We ran PBEsol + Landauer transport on Cl at the Σ11 (113)[1-10] STGB of Cu (fcc) (substitutional at Cu site, 4.72 solute atoms/nm²) (remark: the same calculation in r2SCAN missed its lab check on pure metals' clean boundaries; may not be converged) and found that its change in specific resistance relative to the clean grain boundary is 0.771 fΩ m², its Sharvin-corrected specific resistance is 0.836 fΩ m², its mean probability of electron backscattering at the interface is 48.7 % and its ballistic Landauer conductance per unit area is 0.5829 ×10¹⁵ S/m².
We ran PBEsol + Landauer transport on interstitial C at the asymmetric 70° grain boundary (10 -6 -4 1)/(8 -6 -2 -9) in hcp Ru (site ranked 59 of 94 from the most stable by a learned potential, 0.99 solute atoms per nm²) (remark: the same calculation in r2SCAN missed its lab check on pure metals' clean boundaries) and found that its change in specific resistance relative to the clean grain boundary is 0.112 fΩ m², its Sharvin-corrected specific resistance is 0.875 fΩ m², its mean electron reflection probability for incidence from the (10 -6 -4 1) grain is 55.2 %, its mean electron reflection probability for incidence from the (8 -6 -2 -9) grain is 60.6 % and its ballistic Landauer conductance per unit area is 0.6615 ×10¹⁵ S/m².
We ran PBEsol + Landauer transport on the asymmetric Σ75 CSL boundary (3 -4 0)/(2 -11 10) (52.2°) with N solute atoms in BCC Mo (lowest configuration found in the search, areal density 5.37 solute atoms/nm²) (remark: the same calculation in r2SCAN missed its lab check on pure metals' clean boundaries) and found that its change in specific resistance relative to the clean grain boundary is 0.194 fΩ m², its Sharvin-corrected specific resistance is 1.10 fΩ m², its mean electron reflection probability for incidence from the (3 -4 0) grain is 57.5 %, its mean electron reflection probability for incidence from the (2 -11 10) grain is 56.9 % and its ballistic Landauer conductance per unit area is 0.5202 ×10¹⁵ S/m².